Calculated properties

We ran ωB97M-V/SMD//B3LYP-D4 with 12 explicit outer waters on the aqueous half-reaction [SnCl(H2O)5]³⁺ + 2 e⁻ ⇌ [SnCl(H2O)3]⁺ + 2 H2O (remark: the method's mean absolute error on like measurements is 0.19 V) and found that its E°_red (vs. SHE) is 0.27 V. We ran rev-vdW-DF2 on Cu(hfac)(cod) adsorbed on Cu(111) (cod: 1,5-cyclooctadiene, hfac: hexafluoroacetylacetonate) (remark: some starts fell apart, so it may be short-lived) and found that its shortest bond between an Cu atom of the adsorbate and an Cu atom of the surface is 2.83 Å, its d$_{max}$(C-C) within the adsorbate is 1.55 Å, its longest Cu–C bond in the adsorbed species is 2.09 Å, its longest Cu–O bond in the adsorbed species is 2.02 Å, its longest O–C bond in the adsorbed species is 1.27 Å and its longest C–F bond in the adsorbed species is 1.36 Å.